Calculated properties

formula & symmetry & system & theory & remark & result \\
\hline
Cd1 In4 P4 S1 & R3m & Ge incorporated on the In sublattice (Ge$_\text{In}$) (site 4 of 4), 1/16 substitution & HISS & doubtful & calculated widest gap near the Fermi level 1.140 eV; net spin moment of the cell 0.250 μB; largest spin moment on one atom 0.037 μB \\
As1 N2 P1 V4 & P-6m2 & (11-20) slab, 7.5 Å thin film & HSE06 & - & work function 4.71 eV \\
V-Cr-Fe compound VCrFe$_{2}$ & F-43m & (110) slab, 4.0 Å thin film & r²SCAN+SOC & doubtful & work function 4.66 eV \\
U-Ru-Sn compound U$_{2}$Ru$_{2}$Sn & P4/mbm & Bi incorporated on the Sn sublattice (Bi$_\text{Sn}$), 1/6 substitution & PBEsol & - & density of states within about 0.4 eV of the Fermi level 2.087 states/eV per atom \\
nickel telluride (NiTe) & R3m & P incorporated on the Te sublattice (P$_\text{Te}$), 1/15 substitution & LDA & - & density of states within about 0.4 eV of the Fermi level 0.555 states/eV per atom \\
yttrium scandium indium nitride (Y$_{2}$Sc$_{4}$InN$_{7}$) & R-3m & neutral Sc vacancy (V$_\text{Sc}$) (site 2 of 2), 42-atom supercell, elemental reference states & r²SCAN+D3(BJ) & - & formation energy 10.48 eV \\
Sc-Ga-Sn compound Sc$_{2}$GaSn$_{3}$ & I4$_{1}$/amd & - & PBEsol & - & bulk modulus 74 GPa \\
Hf6 N1 O1 & R-3 & neutral N vacancy (V$_\text{N}$), 32-atom supercell, elemental reference states & HSE06 & doubtful: it includes the strain energy of another functional's geometry & formation energy 3.73 eV \\
Ir-Cu compound IrCu & C2/m & - & HSE03 & - & calculated band gap 0.00 eV \\
As1 Ba2 Ga1 O1 & P-1 & neutral As vacancy (V$_\text{As}$), cell size N$_{atoms}$ = 30 & vdW-DF2 & doubtful: the moment doesn't fit the electron count, so bands are partly filled on this k-mesh & net spin moment of the cell 0.895 μB; largest spin moment on one atom 0.050 μB \\
Re-Al compound ReAl$_{12}$ & Im-3 & (001) slab, 11.2 Å thin film & r²SCAN & - & mean distance to the nearest neighbour 2.659 Å; distance between the film's outermost nuclei 10.02 Å; shortest distance between two atoms 2.615 Å \\
Br1 Cs1 O3 & R3m & (11-20) slab, 6.4 Å thin film & MACE-MPA-0 (machine-learned potential) & - & surface energy 0.17 J/m2 \\
Ag-Cu-Zn compound AgCu$_{5}$Zn$_{4}$ & P4/mmm & (101) slab, 5.7 Å thin film & HSE06 & - & calculated band gap 0.00 eV \\
titanium hafnium niobium carbide (Ti$_{2}$HfNb$_{2}$C$_{5}$) & R3m & neutral antisite Nb on the Ti sublattice (Nb$_\text{Ti}$) (site 2 of 2), 40-atom supercell, elemental reference states & WC & doubtful: it includes the strain energy of another functional's geometry & formation energy 0.41 eV \\
tantalum platinum selenide (TaPt$_{2}$Se$_{6}$) & P-3m1 & vanadium incorporated on the Ta sublattice, 1/4 substitution & LDA & - & density of states within about 0.4 eV of the Fermi level 0.291 states/eV per atom; spin polarisation near the Fermi level 14.75 %; net spin moment of the cell 2.241 μB; largest spin moment on one atom 1.691 μB \\
Rh2O3(II)-type In$_{2}$O$_{3}$ & - & (010) slab, 8.3 Å thin film & r²SCAN & - & surface energy 1.57 J/m2 \\
Nb6 S3 Se1 Si3 Te2 & P31m & - & HSE06+D3(BJ) & doubtful: it includes the strain energy of another functional's geometry & formation energy -0.64 eV/atom \\
Mg-Pt-In compound MgPt$_{2}$In & P4/mmm & Hg incorporated on the In sublattice (Hg$_\text{In}$), 1/8 substitution & PET-OMat-S (machine-learned potential) & - & substitution energy 0.71 eV \\
As1 Mn1 S2 Se2 & P-1 & - & r²SCAN+rVV10 & - & volume 20.8 Å³/atom \\
strontium silver copper antimonide (SrAgCu$_{2}$Sb$_{2}$) & P-3m1 & (10-10) slab, 11.4 Å thin film & SOGGA & - & calculated band gap 0.00 eV \\
VPd3 & P63/mmc & Pt substituting for Pd, 1 in 18 & r²SCAN & - & lattice constant a 5.478 Å; lattice constant c 4.452 Å; mean distance from the doped site to its 12 nearest neighbours 2.734 Å; change in volume per atom 0.166 % \\
francium tin iodide (Fr$_{2}$SnI$_{4}$) & - & (100) slab, about 12 Å thick, orientation given in the ordered crystal's axes, with chlorine in place of the outermost iodine & r²SCAN & - & electron affinity 2.90 eV \\
Bi1 O14 Sb7 & P1 & - & r²SCAN & - & density 6.567 g/cm³; mean distance to the nearest neighbour 1.995 Å; lattice constant a 6.554 Å; lattice constant b 7.418 Å; lattice constant c 7.434 Å; mean distance from Bi to its 3 nearest neighbours 2.217 Å \\
Al6 As1 N1 Sb4 & C2 & neutral Sb vacancy (V$_\text{Sb}$) (site 4 of 4), 36-atom supercell, elemental reference states & PBEsol+D3(BJ) & doubtful: it includes the strain energy of another functional's geometry & formation energy 2.53 eV \\
silver oxide (Ag$_{3}$O$_{4}$) & P2$_{1}$/c & (010) slab, 13.8 Å thin film & LDA & doubtful: it includes the strain energy of another functional's geometry & surface energy 1.27 J/m2 \\
francium cadmium chloride (FrCdCl$_{3}$) & Pm-3m & neutral Fr vacancy (V$_\text{Fr}$), cell size N$_{atoms}$ = 40 & HSE06 & doubtful & net spin moment of the cell 1 μB \\
Nb-Co-Ni-Al compound NbCo$_{3}$Ni$_{3}$Al & Amm2 & Sn incorporated on the Al sublattice (Sn$_\text{Al}$), 1/4 substitution & PBEsol & - & density of states within about 0.4 eV of the Fermi level 1.045 states/eV per atom; spin polarisation near the Fermi level -32.96 %; net spin moment of the cell 9.777 μB; largest spin moment on one atom 0.860 μB \\
Al1 B1 Ga1 N3 & Cmc2$_{1}$ & - & r²SCAN & - & lattice constant a 2.947 Å; lattice constant b 15.44 Å; lattice constant c 4.800 Å \\
ordered GaSe$_{0.5}$S$_{0.5}$ & - & Bi incorporated on the Se sublattice (Bi$_\text{Se}$) in a sheet, 1/8 substitution & PBEsol & doubtful & work function 5.51 eV \\
FeCoTe4 & P2/m & - & HSE12 & - & magnetic moment 0.35 μB/atom \\
Ti-Sn compound Ti$_{5}$Sn & - & (100) slab, ≈8 Å thick, Ti → Zr substitution at the outermost Ti sites & HISS & - & work function 4.12 eV \\
zirconium titanium carbide (ZrTi$_{2}$C$_{3}$) & I4/mmm & B incorporated on the C sublattice (B$_\text{C}$) (next to 2 Ti and 4 Zr), 1/15 substitution & HSE06 & - & density of states within about 0.4 eV of the Fermi level 0.124 states/eV per atom \\